Formula	Symmetry	Case	Functional	Remark	Hole mass (harmonic mean over directions) [m_e]
ordered Ba₀.₅Sr₀.₅TiO₃	I4mm, #107	+2.4% biaxial strain in the (001) plane	GLLB-SC	doubtful	1.772
MgSn₂O₅	Cmcm, #63	+1% uniaxial strain along [010]	DFT (PBEsol)	doubtful	1.415